Formula  Space group  Case  Method  Remark  E_vac − E_CBM [eV]  measured
α-CdSO4  Pmn21  (100) surface, 13.0 Å film  HSE06@PBE  -  4.12  -
Mg4SSe3  P-6m2  (11-20) surface, 4.5 Å film  r²SCAN  -  2.90  -
CdSe  -  slab cut parallel to the (10-10) plane, approx. thickness 15 Å, Te instead of the outermost Se  RPBE  -  4.17  -
rhombohedral Y2CSe(11-20)  R-3m  slab thickness = 3.7 Å  PBEsol  -  2.25  -
SnPtS2Se2  Pm  sheet, 2 layers  LDA  doubtful  4.75  -
hexagonal BAs  P6_3/mmc  2D form, 2-layer slab  LDA  -  5.01  -
InAlPSb  R3m  (11-20) surface, 4.3 Å film  r²SCAN  -  3.59  -
HfPt3S3Se5  -  2D form  WC  doubtful  4.81  -
orthorhombic GeTiO4(100)  Cmmm  slab thickness = 6.5 Å  LDA  -  5.81  -
rock-salt BaO  Fm-3m  (110) surface, 7.9 Å film  PBEsol  -  1.08  BaO (Fm-3m): electron affinity = 1 eV (single crystal, approximate value, optical)
SnSSe  P21/m  sheet, 2 layers  PBE+D3(BJ)  -  5.25  -
tetragonal HfO2(100)  -  slab thickness = 3.6 Å  HSE06@PBE  -  1.62  HfO2 (phase not stated): electron affinity = 2.5 eV